DFT results

HSE06 predicts that the O_As-H_i complex in cubic aluminium arsenide has a transition level above valence band (+2/0) of 0.21 eV and a transition level below conduction band (+2/0) of 1.88 eV.
r²SCAN gives V_Mg⁰ in orthorhombic Mg5MnRh6 [Cmmm] (2a site (0, 0, 0), Mg-rich conditions) (remark: ends as Rh on Mg's site beside a vacancy of Rh) a unrelaxed formation energy of 3.59 eV and a change of net moment of 1.2 μB.
r²SCAN gives an orthorhombic SrCo2GeN(001) slab [Cmcm] (top layer Co, then N) a work function of 4.55 eV.
HSE06 predicts that the C_O-In_Hf complex in m-hafnium dioxide (remark: the host may rearrange around C_O–In_Hf(+5); shallow levels aren't counted) has a highest stable charge of 5 e.
r²SCAN gives V_Ba⁰ in 6H-perovskite Ba3ZnSb2O9 (under Ba-rich growth conditions, lattice site 4f (1/3, 2/3, 0.09)) a unrelaxed formation energy of 10.99 eV.
HSE06 gives O on N's site next to Si on Ga's site in wurtzite GaN [P63mc] (remark: shallow levels aren't counted) a highest stable charge of 2 e and a lowest stable charge of 0 e.
HSE06 gives a tetragonal Ba6Fe8S15(100) slab [I4/m] (top layer S, then a half-occupied layer of Ba, 2 S and 2 Fe, from the bulk band edges) an ionization energy of 4.41 eV.
r²SCAN with HSE06 band edges predicts that F on O's site in Bi2Si2O7 [C2/m] (site 8j at 0.25 0.15 0.25) (remark: further charges may be stable) has a unpaired electrons (charge +1) of 0.00 and a unpaired electrons (charge 0) of 1.
r²SCAN predicts that the (010) surface plane of orthorhombic bismuth indate (BiInO3) [Pna2_1] (top layer O, then O and O, from the bulk band edges) has an ionization energy of 6.19 eV.
r²SCAN gives a yavapaiite-type BaSn(PO4)2(11-2) slab (top layer O, then O and 2 O) a filled surface states above valence top of 0.66 eV, an empty surface states below conduction bottom of 0.46 eV and a tensile surface stress averaged over directions of 1.3 N/m.
HSE06 gives the (100) surface of Cs3NiF7 [P4/mbm] (ending in Cs over F, from the bulk band edges) an electron affinity of 4.30 eV.
HSE06 predicts that the V_Ga-V_O complex in monoclinic indium gallium zinc oxide (InGaZnO4) [P2/m] (modeled as an ordered alloy) (remark: the host may rearrange around v_Ga–v_O(+2); a lower state of v_Ga–v_O(+2) may be missing; the host may rearrange around v_Ga(0); v_Ga can rearrange into a lower defect) has a binding energy (positive if they attract) (v_Ga(0) + v_O(+2) → v_Ga–v_O(+2)) of 1.34 eV.